Compound; Case; Theory; Remark; Calculated gap between occupied and unoccupied bands of the doped supercell at the sampled k-points [eV]
4H-SiC:O (P63mc, 1.56% of C sites, [O] = 7.6×10²⁰ cm⁻³); periodic supercell, dopant charge state q = 0, k site next to 4 Si, undoped r2SCAN cell parameters, site point group Cs, SOC not included; DFT (r2SCAN); "not checked against measurements; another form is close in energy, and other methods may prefer it; other states lie between the host-like edges"; 1.537
beta-Ga₂O₃ (C2/m) containing 1.6×10²¹ tellurium atoms per cubic centimeter in place of 4.17% of its gallium atoms; periodic supercell, dopant charge state q = 0, site next to 6 O, undoped r2SCAN cell parameters, site point group m, SOC not included; HSE06 on r²SCAN geometries; "not checked against measurements; another form is close in energy, and other methods may prefer it"; 0.855
2H-MoS₂ (P63/mmc) with 6.25% of the S atoms replaced by Te (2.3×10²¹ cm⁻³); non-SOC calculation, bulk layered phase, ordered array of charge-neutral dopants, undoped lattice constants from r2SCAN+rVV10; r²SCAN on r²SCAN+rVV10 geometries; "not checked against measurements; other states lie between the host-like edges"; 0.863